{"compound": "CuGa3As2Te2", "space_group": "P-4m2, tetragonal", "method": "r²SCAN", "cell volume per atom [Å³ per atom]": 25}
{"compound": "Y3CBi", "space_group": "Pm-3m, cubic", "method": "r²SCAN+rVV10", "rigidity modulus [GPa]": 57, "Young's modulus E [GPa]": 139}
{"compound": "CaNi5", "space_group": "P6/mmm", "method": "r²SCAN", "Ep,mid/Ep,max of the three principal plasma energies": 0.87, "solar absorptance αs (flat surface) [%]": 36, "T_vis (daylight, 200 nm thick film) [%]": 0.00, "−Re(ε)/Im(ε) at a wavelength of 555 nm": 0.48, "R at 555 nm [%]": 61, "polarization-dependent reflectance difference (555 nm) [points]": 6}
{"compound": "Sr3GeO5", "space_group": "I4cm, tetragonal", "method": "HSE", "computed band gap [eV]": 4.5}
{"compound": "Cu2GeO3", "space_group": "Cmc21", "method": "r²SCAN", "lattice thermal conductivity κa at 300 K from r2SCAN BTE calculations [W m⁻¹ K⁻¹]": 2.75, "b-axis κl at T = 300 K obtained by solving the BTE with the r²SCAN functional [W m⁻¹ K⁻¹]": 1.87, "lattice thermal conductivity along [001] at 300 K obtained by solving the BTE with r2SCAN force constants [W m⁻¹ K⁻¹]": 1.68, "thermal-conductivity-weighted median phonon mean free path at 300 K from r2SCAN BTE calculations [nm]": 5.6, "directionally averaged lattice thermal conductivity κl at 300 K for a monoisotopic composition (Peierls–Boltzmann equation, r2SCAN) [W m⁻¹ K⁻¹]": 2.11, "r2SCAN BTE 4ph share of heat-carrying phonon scattering at T = 300 K [%]": 21.8}
{"compound": "D024 TiPd3", "space_group": "P6_3/mmc, hexagonal", "method": "r²SCAN", "spin polarization of the current (negative for minority spin) [%]": 0.00, "lowest plasma frequency ωp along any direction [eV]": 2.27, "largest principal plasma frequency [eV]": 2.60, "ρλ [10⁻¹⁶ Ω m²]": 37.1, "(ρλ)_min (best transport axis) [10⁻¹⁶ Ω m²]": 27.3, "ρλ figure of merit along the least favorable axis [10⁻¹⁶ Ω m²]": 45.1}
{"compound": "calcium lanthanum gallium sulfide (CaLaGa3S7)", "space_group": "Cmm2, orthorhombic", "system": "(311) facet", "method": "r²SCAN+rVV10", "surface formation energy [J/m²]": 0.7}
{"compound": "MnPt12In3 intermetallic", "space_group": "P4/mmm, tetragonal", "method": "Meep, on r²SCAN", "polarization extinction ratio (PER) of the wire grid at 248 nm [dB]": 21.5, "transmission of the wire grid at 248 nm [%]": 43}
{"compound": "Sc2RhAl intermetallic", "space_group": "P4/mmm, tetragonal", "method": "linear response in r²SCAN", "electron-phonon coupling parameter λel-ph": 0.59}
{"compound": "manganese iron oxide (Mn2FeO5)", "space_group": "Cmcm, orthorhombic", "method": "Boltzmann equation in r²SCAN+rVV10", "remark": "without scattering by electrons or spins; metallic, and in good metals electrons carry most of the heat; the lattice part leaves out scattering by electrons, so may be too high", "κL,max/κL,min at 300 K (r2SCAN, BTE)": 1.72, "lowest directional κL at 300 K (r2SCAN, phonon BTE) [W m⁻¹ K⁻¹]": 3.03, "BTE-calculated mean phonon thermal conductivity κph at 300 K using the r²SCAN functional [W m⁻¹ K⁻¹]": 4.03}
{"compound": "wurtzite MgS", "space_group": "P6_3mc, hexagonal", "method": "r²SCAN, of the electrons alone, at long wavelengths", "birefringence": 0.023, "refractive index": 1.939, "experimental value": "MgS (B1, Fm-3m): refractive index = 2.271 (at 589 nm)"}
{"compound": "cubic perovskite SrNbO3", "space_group": "Pm-3m, cubic", "method": "r²SCAN", "computed band gap [eV]": 0.0}
{"compound": "SrLaGa3 intermetallic", "space_group": "Cmcm, orthorhombic", "method": "r²SCAN", "E_f [eV/atom]": -0.6}
{"compound": "SrMgBi2 intermetallic", "space_group": "I4/mmm, tetragonal", "method": "r²SCAN, with independent particles", "k (film, λ = 248 nm)": 2.64, "index of refraction of the film at 248 nm": 1.49}
{"compound": "Sr2SnO4", "space_group": "P42/ncm", "method": "Boltzmann equation in r²SCAN", "relative coherence contribution to the lattice thermal conductivity at 300 K (BTE, r2SCAN) [%]": 23.82, "κL,max/κL,min at 300 K (r2SCAN, BTE)": 1.67, "lowest directional κL at 300 K (r2SCAN, phonon BTE) [W m⁻¹ K⁻¹]": 1.63, "mean relative spectral width of the phonon modes at 300 K from Boltzmann transport theory at the r²SCAN level [%]": 4.33, "r²SCAN-calculated mean κph at 300 K [W m⁻¹ K⁻¹]": 2.36}
{"compound": "V3Si2O8", "space_group": "Cmce, orthorhombic", "method": "HSE", "computed band gap [eV]": 1.8}
{"compound": "mullite-type Bi2Al4O9", "method": "HSE", "computed min. direct gap [eV]": 4.19, "computed Eg (with SOC) [eV]": 4.02, "crystal density [g/cm³]": 6.21, "signed distance to the hull of all other phases (positive above) [meV atom⁻¹]": -27, "experimental value": "density = 6.12 g/cm³"}
{"compound": "alpha-FeP4", "space_group": "P21/c", "method": "HSE", "computed band gap [eV]": 2.0, "experimental value": "band gap = 0.32 eV (monoclinic, 300 K, thermal gap, twice the resistivity activation energy, resistivity vs temperature)"}
{"compound": "gallium aluminum nitride (GaAlN2)", "space_group": "P3m1, trigonal", "method": "HSE", "computed band gap [eV]": 4.2}
{"compound": "Ti2NbBi intermetallic", "space_group": "P4_2/mmc, tetragonal", "system": "(210) facet", "method": "LDA", "surface formation energy [J/m²]": 1.7}
{"compound": "GdCrO3", "space_group": "Pnma", "system": "(100) surface", "method": "r²SCAN", "surface formation energy [J/m²]": 1.7}
{"compound": "bismuth oxide (Bi4O7)", "space_group": "P-1, triclinic", "method": "HSE", "E_f [eV/atom]": -1.0}
{"compound": "PrCu4Al", "space_group": "Cmmm", "system": "(100) surface", "method": "r²SCAN", "work function φ [eV]": 3.8}
{"compound": "Mg2GeO4", "space_group": "Pnma", "system": "(100) surface", "method": "r²SCAN+U", "surface formation energy [J/m²]": 1.1}